Computed values

DFT (r2SCAN) gives Fe2Rh4InGa (P4/mmm, tetragonal) a bulk elastic modulus of 203 GPa.
DFT (r2SCAN) predicts that LaRu2In2B (P4/mmm, tetragonal) has an In 5s electron count per atom (filled states) of 1.0, a mean energy of the filled indium 5s states measured from the Fermi level of -6.16 eV, an In 5p electron count per atom (filled states) of 2.0, a mean energy of the filled indium 5p states measured from the Fermi level of -2.69 eV, a B 2p electron count per atom (filled states) of 2.2 and a mean energy of the filled boron 2p states measured from the Fermi level of -3.30 eV.
DFT (r2SCAN) gives Ti5Pd6Cu (Immm, orthorhombic) a formation energy from the elements of -0.52 eV per atom.
DFT (r2SCAN) predicts that Pd2CuGa8 (C2/m, monoclinic) has a Pd 4d electron count per atom (filled states) of 9.2, a mean energy of the filled palladium 4d states measured from the Fermi level of -4.16 eV, a Cu 3d electron count per atom (filled states) of 9.7, a mean energy of the filled copper 3d states measured from the Fermi level of -3.79 eV, a Ga 4s electron count per atom (filled states) of 1.1 and a mean energy of the filled gallium 4s states measured from the Fermi level of -6.59 eV.